First-principles data

r2SCAN predicts that YInAl2O6 (No. 31) has a G-modulus of 120 GPa and a modulus of elasticity in tension of 303 GPa.